Q: What does hybrid DFT (HSE06) give for a Ge dangling bond (backed by three Si) with added F near the interface of SiO2 on relaxed Si0.75Ge0.25(001) (0.6 Å into the Si0.75Ge0.25 from interface 2) (remark: one site in one model; the site was built around H, so may be tight; a lower structure may be missing; not checked against measurements)?
A: The binding energy of F relative to a free F atom (positive if bound), charge state 0 before and after binding is 4.52 eV, the energy cost of removing the bound F as a free atom with the Fermi energy at the valence band edge E_v of Si0.75Ge0.25 is 4.52 eV, the binding energy relative to an isolated F atom with the Fermi level at midgap of Si0.75Ge0.25 (positive = bound) is 4.52 eV and the energy gain on capture of a neutral F atom from vacuum (Fermi level at the Si0.75Ge0.25 conduction-band minimum, positive if exothermic) is 4.22 eV.